Tl8HfMo6O24 (C2/m) / r2SCAN shifted to the HSE06 gap / refractive index at long wavelengths: 2.10 / electronic permittivity: 4.41 / refractive index at 589 nm: 2.17 / birefringence at long wavelengths: 0.027 / birefringence at 589 nm: 0.030 / Abbe number: 23
triclinic FeAl2O4 (P1) / HSE / calculated band gap: 3.03 eV